r2SCAN meta-GGA run on 4H-SiC, C-site O (O_C), 4H host, defect with net charge +2 on the hexagonal carbon lattice site finished: off-center displacement of O = 0.01 Å